First-principles data

Crystal, System, Method, Remark, Result
the reaction Rh(hfac)(CO)2* → Rh(hfac)(CO)* + CO* on Rh(111) precovered with 5.7 CO per nm², "1.57 nm² cell, hfac: hexafluoroacetylacetonate", rev-vdW-DF2, this method missed its lab check on clean surfaces' barriers, "ETS − EIS, with the adsorbed reactant as initial state 0.27 eV; energy of the activated complex relative to the reactant in the gas phase -2.20 eV; transition-state energy relative to that on the clean surface, both referenced to the gas phase 0.78 eV"
a-InGaZnO (In:Ga:Zn = 10:1:1), "9 O atoms (those within 4 Å of the defect) at interstitial H (charge -1; as H on metal; nearest metals In at 1.7 Å, In at 2.0 Å, In at 3.1 Å, In at 3.5 Å and Ga at 3.7 Å)", r2SCAN, "not checked against measurements; a learned potential made the glass; usually not the lowest form at this charge; without the cell's charged background, about 0.2 eV higher per unit of positive charge", average initial-state O 1s BE shift vs. the same atoms in the defect-free cell -0.22 eV